Simulation summary

Crystal & Space group & System & Method & Remark & Result \\
\hline
4H-SiC & - & nearest-neighbor F$_\text{C}$–C$_\text{Si}$ pair, hexagonal Si site plus cubic (k) C site, M(q = +2) = 1 μ_B, M(q = +1) = 0 μ_B & DD-r2SCAN & may be a broken-symmetry spin state; other motions may carry the capture; one vibration describes it poorly; the carrier moves to other atoms on the way, and a lower barrier may exist; such barriers missed their lab check, and real ones can be far lower & Marcus barrier for conduction-band electron capture by the +2 charge state 0.48 eV \\
amorphous SiO2 with 4.1 OH per nm² & - & band of the symmetric Si-Cl stretch of Cl bonded to Si (one mode per cell) at the reacting site after the step O-H* + SiCl4 → O-SiCl3* + HCl, 1.5 nm² cell & r2SCAN+rVV10 & not checked against measurements; one small patch, and a learned potential made the glass; the product may have lower forms; less sure, as it couples to atoms that were held & IR intensity per cell with the field normal to the surface 14 km/mol \\
m-HfO$_2$ & - & nearest-neighbor Ti$_\text{Hf}$–Mg$_\text{Hf}$ pair, overall spin moment 0 μB when the defect charge is 0, 1 μB when it is -1, metastable arrangement when it is 0 & DD-r2SCAN & may be a broken-symmetry spin state; one charge is never the lowest (negative U) & ε(0/-1) − E$_v$ 1.08 eV; E$_c$ − ε(0/-1) 5.50 eV \\
reaction Co(acac)3* → Co(CH3C(O)CHC(CH2)O)(acac)2* + H* on Co/Si-terminated CoSi(100) precovered with 10.2 H per nm² & - & 1.56 nm² cell, acac: acetylacetonate & r2SCAN+rVV10//rev-vdW-DF2 & the same calculation in rev-vdW-DF2 missed its lab check on clean surfaces' barriers; the slab's lower magnetic state isn't used & activation energy from the adsorbed reactant 0.92 eV; transition-state energy referenced to the vapour-phase reactant 0.15 eV \\
amorphous mixed oxide of indium, gallium and zinc in the atomic proportions 1:4:1 & - & O atom (of a hydroxyl; neighbours Ga at 1.97 Å (which has 5 O), Ga at 2.03 Å (5 O); H at 0.976 Å; 0.98 Å from the defect) at interstitial H (charge +1; as a hydroxyl; nearest metals Ga at 2.5 Å, Ga at 2.5 Å, Ga at 2.7 Å, Ga at 2.7 Å and Ga at 2.8 Å), broadening of 1 eV, energy axis shifted so the ZnO peak matches experiment & LAK with a full core hole on r2SCAN geometries & such values missed their lab check; a learned potential made the glass & E$_{onset}$ (O K-edge, σ = 0.25 Mb) 533.98 eV; O K-edge XAS intensity-weighted average energy (IWAE, 528–548 eV) 539.75 eV; position of the 1st of 3 absorption peaks at the O K edge 536.0 eV; O K-edge photoabsorption peak location (no. 2 of 3) 538.4 eV; position of the 3rd of 3 oxygen K-edge X-ray absorption peaks 543.7 eV \\
Hf & P6$_3$/mmc & F bound to a monovacancy, fluorine uptake from gaseous F$_2$ at a site bordered by 3 Hf, counting the cost of creating the vacancy & PBEsol on rescaled r2SCAN geometries & not checked against measurements & heat of solution without zero-point correction -1.79 eV; dissolution energy with r2SCAN zero-point correction -1.78 eV \\
zinc-blende SiGe & F-43m & vacancy of Si next to interstitial H, an ordered alloy, net spin 2 μB at charge -1 and 1 μB at charge -2 & HISS & the spin is unsure; this method missed its lab check & ε(-1/-2) − E$_v$ 1.14 eV; E$_c$ − ε(-1/-2) 0.21 eV \\
Mo3Si & Pm-3n & free-standing 0.78 nm diameter [100] nanowire, 16 atoms per repeat, as Mo12Si4 & RPBE on rescaled r2SCAN geometries & - & DOS at E$_F$ 0.980 states/(eV atom) \\
amorphous In-Ga oxide (In:Ga = 1:5) & - & Ga atom (bonded to 4 O; 2.93 Å from the defect) at interstitial H (charge +1; as a hydroxyl; nearest metals Ga at 2.5 Å, In at 2.6 Å, Ga at 2.6 Å, In at 2.6 Å and Ga at 2.7 Å) & r2SCAN & not checked against measurements; a learned potential made the glass; without the cell's charged background, about 0.2 eV higher per unit of positive charge; with the core hole its sign may differ & initial-state ΔBE(Ga 1s) vs. the Ga mean in the defect-free film 0.54 eV; initial-state Ga 1s core-level binding energy shift relative to the same atom in the defect-free structure 0.06 eV \\
alpha-Al2O3 & R-3c & Ga on Al's site next to a vacancy of O, net spin 0 μB at charge +2 and 1 μB at charge +1, in a metastable form at charge +2 & DD-r2SCAN & one charge is never the lowest (negative U); such values missed their lab check & relaxation energy in charge state +2, from the equilibrium geometry of charge state +1 1.68 eV; S$_{HR}$ in charge state +2, from the geometry of charge state +1 38; effective vibrational quantum ħΩ at charge +2 along the generalized coordinate Q between charge states +2 and +1 38 meV; relaxation energy in charge state +1, from the equilibrium geometry of charge state +2 1.65 eV; S$_{HR}$ in charge state +1, from the geometry of charge state +2 37; effective vibrational quantum ħΩ at charge +1 along the generalized coordinate Q between charge states +2 and +1 37 meV \\
low-density a-InGaZnO$_4$ (ρ = 4.75 g/cm³) & - & In atom (neighbours O at 2.00, 2.06, 2.12 and 2.13 Å; nearest metal In at 3.20 Å; 2.42 Å from the defect) at an O vacancy holding one H (charge 0; as H on metal; the missing O was bonded to 3 In; nearest metals In at 2.2 Å, In at 2.3 Å, In at 2.4 Å, Zn at 3.2 Å and In at 3.7 Å) & HSE06 on r2SCAN geometries & a learned potential made the glass; it may ionize in a larger cell; this form is never the stable one in HSE06 & l = 0 component of the spin population in the atom's PAW augmentation sphere -0.003 electrons; α minus β p-electron population in the atom's PAW sphere -0.005 electrons; n$_d$↑ − n$_d$↓ in the atom's PAW sphere 0.003 electrons \\
amorphous In-Ga-Zn oxide (In:Ga:Zn = 2:3:1) & - & In atom (bonded to 6 O at 2.16 to 2.29 Å), defect-free, quenched sample 5 & HSE06 on r2SCAN geometries & such values missed their lab check, which had only other elements; a learned potential made the glass & ¹¹⁵In quadrupolar coupling constant C_Q 122 MHz \\
zircon (ZrSiO$_4$) & - & nearest-neighbor V$_\text{Zr}$–F$_\text{O}$ pair, global-minimum configuration found for each charge state & HSE06 & not checked against measurements & Ω$_{rel}$ for q = -1 with E$_F$ at the valence-band maximum 5.7 Å^3; defect relaxation volume in charge state -1 at E$_F$ = E$_{CBM}$ 1.2 Å^3; linear strain dependence of the formation energy under in-plane biaxial tension on (001), defect charge -1, Fermi level pinned at the valence band edge -43 meV/%; lowest slope of formation energy vs. tensile strain among defect orientations, uniaxial stress along [100], charge -1, Fermi level at the valence band maximum -82 meV/%; formation energy change per unit tensile strain under [100] uniaxial stress, highest value over orientations, q = -1, E$_F$ at the valence band maximum 42 meV/% \\
amorphous mixed oxide of indium, gallium and zinc in the atomic proportions 1:3:6 & - & Zn atom (bonded to 4 O; 3.10 Å from the defect) at interstitial H (charge -1; as H on metal; nearest metals Zn at 1.7 Å, Zn at 1.7 Å, Ga at 2.9 Å, Zn at 3.1 Å and Ga at 3.4 Å) & r2SCAN & such values missed their lab check; a learned potential made the glass; usually not the lowest form at this charge; the sign means little, as η is near 1 & C_Q(⁶⁷Zn) 14.3 MHz; asymmetry parameter η of the electric field gradient tensor 0.91 \\
clean Ru(0001) surface & - & Cl atom (bonded to Al, and to Ru of the surface; one of 2 alike) of intact adsorbed AlMeCl2, adsorbate coverage of 0.99 per nm² & r2SCAN ΔSCF on r2SCAN+rVV10 geometries & not checked against measurements; at best metastable, as a reacted form is lower & core-level Cl 2p3/2 binding-energy shift (relative to Cl bonded to Al in gaseous AlMeCl2, after adding the adsorbate-free surface's work function) -2.20 eV; initial-state part of the Cl 2p3/2 shift (relative to Cl bonded to Al in gaseous AlMeCl2, after adding the adsorbate-free surface's work function) 0.86 eV; final-state (screening) part of the Cl 2p3/2 shift (relative to Cl bonded to Al in gaseous AlMeCl2, after adding the adsorbate-free surface's work function) -3.06 eV \\
gas-phase reaction Ru(C2H5)Cp(CO)2 + SiCl(OSiH3)3 → Ru(C2H5)Cl(CO)2 + Si(OSiH3)3(cyclo[CHCHCHCHCH]) & - & second reactant: a molecular model of a chloride; surface modeled: silica & PBE0-D3(BJ)//ωB97X-D3(BJ) & not checked against measurements & activation enthalpy at 298 K relative to the separated reactants on the singlet surface 197.7 kJ/mol \\
MgAl$_2$O$_4$ spinel & - & Br$_\text{O}$, chemical potentials referenced to the elemental phases & HSE06 & not checked against measurements & E$_{form}$ (E$_F$ at midgap) 5.68 eV; energetically most favorable charge state, Fermi level halfway between VBM and CBM 1 e; formation energy E$_f$ of the defect with charge +2 for a Fermi level at the top of the valence band 2.00 eV; formation energy E$_f$ of the defect with charge +1 for a Fermi level at the top of the valence band 2.09 eV \\
nitrided SiO$_2$ layer on the basal faces of 4H-SiC & - & Si atom (bonded to 1 H at 1.71 Å and 3 C at 1.83 to 1.85 Å; bonded to the added H; 0.9 Å into the 4H-SiC from the interface at the Si face (0001) of 4H-SiC) at an O vacancy with added H (charge +1; 0.8 Å into the amorphous SiO2 from the interface at the Si face (0001) of 4H-SiC) in a stack & PBEsol ΔSCF on HSE06 geometries & atoms' shifts narrowly missed their lab check; one small model of the interface; a lower structure may be missing; the frozen core made Si's shifts 12% too large in test molecules & E$_B$(Si 2p) − ⟨E$_B$⟩(Si 2p inside defect-free 4H-SiC) 1.06 eV; Si 2p initial-state shift with respect to the average binding energy in the interior of the 4H-SiC without the defect 1.05 eV; final-state (FS) part of the silicon 2p photoemission line shift from the interior average of the 4H-SiC in the absence of the defect 0.01 eV \\
MgZnO$_2$ (Pmc21) with 12.5% of the Zn sites occupied by Al (2.6×10²¹ cm⁻³) & - & ordered alloy, periodic dopants in charge state q = 0, undoped lattice parameters from r2SCAN, w/o SOC & r2SCAN & the same calculation in HSE06 missed its lab check & shift of the absorption onset to higher energy on filling the rigid bands of the undoped host with as many electrons 1.588 eV; optical mass for the same number of electrons added to the frozen bands of the undoped host 0.601 m_0; rigid-band unscreened plasma energy of the pristine host at equal electron density 2.46 eV \\
a single Mn adatom on bare β-Mo2N(001) & - & unreacted with the surface & r2SCAN+rVV10 & this method missed its lab check; the slab's magnetism may be an artefact & adatom binding energy E$_b$, free-atom reference (positive = bound) 2.85 eV \\
cleavage of Si$_3$H$_8$* into SiH$_3$SiH$_2$SiH$_2$* + H* on a CoSi$_2$(111) slab terminated by Si and pre-covered by 0.7 iPr-dad per nm² & - & 1.49 nm² cell, iPr-dad: 1,4-diisopropyl-1,4-diazabutadiene & r2SCAN+rVV10//rev-vdW-DF2 & the same calculation in rev-vdW-DF2 missed its lab check on clean surfaces' barriers; the clean surface's cell may differ in width; the clean surface's value is doubtful & ΔE$_a$,app (covered − clean), with gas-phase reference states 0.04 eV \\
O diffusion along the Σ5 (001) twist grain boundary in bcc W & - & - & PBEsol & the same calculation in r2SCAN missed its lab check & diffusion barrier of interstitial O along [310] 1.01 eV; diffusion barrier of interstitial O along [$\bar{1}$30] 1.01 eV \\
H$_3$PO$_4$-mediated aqueous Si–N bond hydrolysis in the Si(OSiH$_3$)(NH$_2$)$_2$-NHSiH$_3$ cluster model of SiO_xN_y & - & 3 additional explicit water molecules, 1 M etchant, associative mechanism & LC-ωPBE-D3(BJ)/SMD//B3LYP-D4 & this method missed its lab check; probably overstates the barrier, as another protonated group would leave first; another of the molecules may react from a side branch more easily; ωB97M-V's Si-N barriers are far below those from measured etch rates & ΔG‡(25 °C, largest rise from reactants or any earlier minimum) 65.1 kJ/mol; common logarithm of the transition-state theory (TST) rate per bond per second in 1 molar etchant at 25 °C 1.4 \\
O diffusion along the Σ5 (210)[001] symmetric tilt grain boundary in fcc Cu & - & - & RPBE & the same calculation in r2SCAN missed its lab check & diffusion barrier of interstitial O along [001] 0.29 eV; diffusion barrier of interstitial O along [1$\bar{2}$0] 0.61 eV \\
alpha-MoO$_3$ & Pnma & Al$_\text{i}$ & DD-RSH-CAM & this charge state isn't settled & distance between Al and its nearest neighbor O in the +3 charge state 1.75 Å; distance between Al and its nearest neighbor O in the +2 charge state 1.75 Å; distance between Al and its nearest neighbor O in the 0 charge state 1.75 Å \\
TiSi & Pnma & Ca$_\text{Si}$, chemical potentials bounded by the elemental phases or spontaneous vacancy formation, competing compounds not considered & optB86b-vdW on r2SCAN geometries & not checked against measurements & defect formation energy of dissolved Ca, Ti-rich chemical potentials, bulk Ca reference 3.21 eV; defect formation energy of dissolved Ca, Si-rich chemical potentials, bulk Ca reference 4.76 eV \\
Ge & - & nearest-neighbor V$_\text{Ge}$–C$_\text{Ge}$ pair, at the measured lattice, charge -1, spin 1/2, about Cs symmetry, nucleus: Ge with 4 Ge at 2.45 Å, 6.42 Å from the atom with the most spin, mean of 2 alike & DD-PBE0 on HSE06 geometries & sensitive to the k-mesh & Voronoi atomic spin population ρ 0.010 electrons \\
pristine (010) surface of β-Ga$_2$O$_3$ & - & ordered monolayer of the carboxylic acid C11H5F17O2 (R-COOH → RCOO* + H*, R = 1H,1H,2H,2H-perfluorodecyl, H* on a surface anion), grafting density 1.46 molecules/nm², 1 per simulation cell & rev-vdW-DF2 & this kind of calculation missed its lab check & film thickness from the topmost atom of the uncoated substrate to the topmost atom of the monolayer, ignoring hydrogen 6.7 Å \\
amorphous In-Ga-Zn oxide (In:Ga:Zn = 2:1:3) & - & O atom (bonded to 2 In and 2 Zn; 3.35 Å from the defect) at an O vacancy holding one H (charge -1; as H on metal; the missing O was bonded to 2 In and 1 Ga; nearest metals Ga at 2.0 Å, In at 2.4 Å, In at 2.4 Å, Zn at 3.1 Å and Ga at 3.1 Å) & r2SCAN & not checked against measurements; a learned potential made the glass; it may ionize in a larger cell; metals trap two of the electrons, and in HSE06 such forms are almost never as stable as charge +1; includes a lasting rearrangement of the glass; without the cell's charged background, about 0.2 eV higher per unit of positive charge; with the core hole its sign may differ & initial-state ΔBE(O 1s) vs. the O mean in the defect-free film -0.37 eV; initial-state O 1s core-level binding energy shift relative to the same atom in the defect-free structure -0.22 eV \\
cubic Sc$_2$O$_3$ & Ia$\bar{3}$ & Ta$_\text{Sc}$, substitutional on Wyckoff letter d (multiplicity 24), surrounded by 6 oxygen atoms averaging 2.12 Å away & DD-RSH-CAM & - & distance between Ta and its nearest neighbor O in the +2 charge state 1.96 Å; distance of the Ta atom from the lattice site, charge +2 0.03 Å; distance between Ta and its nearest neighbor O in the +1 charge state 1.99 Å; distance of the Ta atom from the lattice site, charge +1 0.03 Å; distance between Ta and its nearest neighbor O in the 0 charge state 1.97 Å; distance of the Ta atom from the lattice site, charge 0 0.40 Å \\
near-interface V_O plus H for Al$_2$O$_3$ on As-terminated In$_{0.5}$Ga$_{0.5}$As(001) & - & a-Al$_2$O$_3$ region, 5.2 Å from interface 1 (top face of As-terminated In$_{0.5}$Ga$_{0.5}$As(001) facing Al$_2$O$_3$) & HSE06 & one site in one model; not checked against measurements & binding energy of H relative to a free H atom (positive if bound), charge state +1 before and after binding 3.48 eV \\
beta-Si$_3$N$_4$ & P6$_3$/m & nearest-neighbor Ti$_\text{Si}$–C$_\text{Si}$ pair, charge -1, spin 1/2, about Cs symmetry, nucleus: Si with 4 N at 1.67 to 1.75 Å, 3.01 Å from the atom with the most spin, mean of 2 alike & r2SCAN on HSE06 geometries & the isotropic part lacks core polarization & isotropic ²⁹Si hyperfine parameter A$_{iso}$ -24.0 MHz; axial spin-dipolar term b of the ²⁹Si A-tensor (A∥ = a$_{iso}$ + 2b) -1.61 MHz \\